Compound; Space group; Case; Functional; γ_surf [J m-2]
Zr6Fe7; R-3m; (10-11) surface, 8.5 Å film; PET-OMat-S (machine-learned potential); 1.95